Simulation summary

- LiCuO2 [R-3m]: HSE formation energy -1.1 eV per atom